crystal & space group & case & method & average binding energy of the Li atoms [eV atom⁻¹] & average voltage for full Li extraction [V] & volume expansion on Li insertion, relative to the empty host [%] & E$_{hull}$ of the fully Li-depleted phase (that phase excluded from the hull) [meV/atom] & mean Li extraction potential from full to zero Li content [V] \\
\hline
LiCoP$_3$O$_9$ & No. 4 & element: Li & r2SCAN+U & 5.61 & 5.61 & 1.1 & 56 & 5.61 \\